In5SnSb3Te [P1, no. 1] | Boltzmann equation in r²SCAN | proportion of κ_L due to wave-like phonon tunnelling at 300 K (Boltzmann equation, r2SCAN): 2.00 % | average phonon linewidth-to-frequency ratio at 300 K from the Boltzmann transport equation with r2SCAN: 1.30 %
Sr2NbO4 [I4/mmm, no. 139] | DFT (PBEsol) | compression modulus: 140 GPa